DFT results

Task: estimate the r2SCAN result for Mg<sub>2</sub>Sb (space group C2/m, #12).
Answer: reflectance dip wavelength 520 nm and R at the reflectance dip 42 %